Computed values

According to CCSD(T) with measured sublimation enthalpies, the reaction Rh(acac)(cod)(g) → Rh(s) + 11/2 C2H2(g) + 2 CO(g) + 4 H2(g) (acac: acetylacetonate, cod: 1,5-cyclooctadiene) has a reaction enthalpy at 298 K of 13.63 eV.